Computed values

O₉PbSn₂Sr₃ [P-3m1, #164], P = 16 GPa by HSE06 => lattice constant a 5.647 Å, lattice constant c 6.928 Å, density 7.389 g/cm³, mean distance to the nearest neighbour 2.148 Å, shortest distance from O to its first shell of neighbours 1.973 Å, longest distance from O to its first shell of neighbours 2.044 Å